With r2SCAN+rVV10, we obtain for α-Al2O3(0001) (initially bare) at a coverage of 0.7 HF/nm² (simulation cell with a 1.37 nm² cross-section parallel to the surface) a mean QTAIM (Bader) atomic charge in the starting surface, surface O subsequently bonded to 1 added H of -1.71 e, a mean Bader charge of surface O bonded to 1 added H, after modification of -1.51 e, a ⟨d(O–Al)⟩ of the intact back bonds before modification for surface O bonded to 1 of the added H atoms of 1.791 angstrom and a final mean length of surviving O–Al back bonds at surface O coordinated by 1 added H of 1.949 angstrom.
Calculations on Ag on Zr's site in monoclinic ZrO2 [P21/c] (charge -1, atom: O with 3 Zr at 2.05 to 2.18 Å, 3.0 Å from the defect) with r²SCAN yield a QTAIM atomic charge of O in the ground state of -1.31 e and a Δq_Bader(O) relative to the pristine bulk of 0.05 e.
Calculations on the band of the bend of SiH bonded to four Si (2 modes per cell) at the reacting site after the step SiH4(g) → SiH3* + H* (at an adatom and the nearest rest atom (bare Si and bare Si)) on clean Si(111)-2×2 with adatoms (cell covering 1.5 square nanometres) with r2SCAN+rVV10 (remark: the product may have lower forms) yield a harmonic vibrational frequency of the band's lowest mode of 572 1/cm and a harmonic frequency ω of the band's highest-frequency mode of 577 1/cm.
Calculations on an isolated system of one neutral barium atom and one neutral hafnium atom (lowest electronic state found, relative to the separated-atom limit) with scalar-relativistic r2SCAN (remark: not checked against measurements) yield an interaction energy at a separation of 0.9 Å of 478.9 eV and an interaction energy at a separation of 1 Å of 306.5 eV.
With HSE06 on r2SCAN+rVV10 geometries, we obtain for antipolar orthorhombic (Pbca) ZrO2 doped with 6.25 cat.% Ce (epitaxially strained to the (111) plane of the polar phase at 0% biaxial strain, in its own lowest-energy orientation, single Zr30Ce2O64 SQS) (remark: not checked against measurements) a calculated Eg (counting any defect levels) of 4.10 eV.
Calculations on a Fe interstitial (Fe(i)) in 4H-SiC (total magnetization (μB): 0 for q = +2, 1 for q = +1, metastable minimum for q = +1) with r²SCAN (remark: such barriers missed their lab check, and real ones can be far lower) yield an activation barrier for capture of an electron at charge +2, Marcus model of 1.18 eV, a classical thermal barrier for hole capture from the 1D configuration-coordinate model, starting charge state +1 of 0.21 eV and a Marcus hole-capture barrier, q = +1 of 0.23 eV.
Calculations on the gas-phase reaction BiMe2(NEt2) → BiMe2 + NEt2 with r2SCAN-D4//PBE0-D3(BJ) (remark: not checked against measurements) yield a bond dissociation energy at 298 K (as an enthalpy) of 153.8 kJ/mol.
With ωB97M-V//r2SCAN+rVV10, we obtain for diethyl sulfide adsorbed on amorphous HfO2 with 6.7 OH per 100 Å² of surface (cell footprint 1.19 nm²) (remark: not checked against measurements; one patch of a glass that a learned potential made) a molecular E_ads, negative for exothermic adsorption of -1.28 eV.
Calculations on the gas-phase ion-pair formation e⁻ + SiF3(OCH2CF3) → SiF3⁻ + OCH2CF3⁺ (rearranged) + e⁻ with PBE0-D3(BJ)//ωB97X-D3(BJ) (remark: not checked against measurements) yield a 0 K thermochemical threshold energy of 10.74 eV.
With r2SCAN-D4//ωB97X-D3(BJ), we obtain for the gas-phase ion-pair formation e⁻ + AgMe → Ag⁺ + CH3⁻ + e⁻ (remark: not checked against measurements) a 0 K thermochemical threshold energy of 9.66 eV.
Calculations on gaseous InCp⁺ (doublet, cation of: (cyclopentadienyl)indium) with ωB97X-D3(BJ) yield a minimum center–ligand bond length r(In–C) of 2.946 angstrom and a largest In–C separation between centre and ligand of 2.971 angstrom.
With optB88-vdW//rev-vdW-DF2, we obtain for the reaction Mo(OH)Cl4* → MoCl4* + OH* on Si-terminated Mo3Si(110) (remark: the same calculation in rev-vdW-DF2 missed its lab check) an intrinsic activation energy of the surface step, from the adsorbed reactant of 0.20 eV.
Calculations on the reaction Si-O + H2 → Si-H + H-O of one molecule with one Si-O bond in amorphous carbon-doped silicon oxide (SiCOH) with a methyl/Si molar ratio of two thirds (represented by Si27C18O45H54) (attack on Si bonded to 3 O and 1 C, cleaving one 1.64 Å bond to O that bridges 2 Si at 127°, site chosen for low TS energy) with transition-state theory on r2SCAN+rVV10 (remark: not checked against measurements; the glass is a bond-switching model; may be several orders of magnitude too high; no tunnelling or back reaction) yield a log₁₀ k (k in s⁻¹, from the reactant complex, 25 °C) of -28.9 and a lg r at 25 °C (reaction frequency r per bond in s⁻¹, gas uptake equilibrated at 1 bar) of -35.3.
Calculations on CH3CHCH2 adsorbed on Si-terminated TaSi2(10-12) with r2SCAN+rVV10//rev-vdW-DF2 (remark: the same calculation in rev-vdW-DF2 missed its lab check on binding energies) yield an adsorption free energy in the harmonic approximation at 200 °C and 10 Pa of 0.12 eV, an adsorption free energy in the harmonic approximation at 300 °C and 10 Pa of 0.40 eV and an adsorption free energy in the harmonic approximation at 400 °C and 10 Pa of 0.68 eV.
Calculations on EtI adsorbed on hydroxylated anatase TiO2(001), with 4.7 terminal OH per nm² (intact molecule, surface coverage 0.78 nm^-2) with r2SCAN+rVV10 (remark: the real surface's reconstruction is left out) yield an E_def(surface) of 0.06 eV, a deformation energy of the adsorbate of 0.00 eV, an interaction energy (E_int) of the distorted fragments, adsorbate and surface of -0.60 eV and a nonlocal correlation contribution to the adsorption energy (dispersion) of -0.29 eV.
Calculations on the gas-phase protolysis MoCp(CO)2(NO) + HCOOH → Mo(HCOO)(CO)2(NO) + CpH with ωB97X-D3(BJ) yield a bond length r(Mo–C) (reactant 1, reacting bond) of 2.34 angstrom, a Mayer's bond order for the reacting molybdenum-carbon bond in the first-listed reactant of 1.78, an atomic charge of Mo in the first reactant from Hirshfeld population analysis of 0.36 e, a bond distance d(H–O) (reactant 2, reacting bond) of 0.97 angstrom and a Mayer bond order of the reacting H-O bond in the second reactant of 0.95.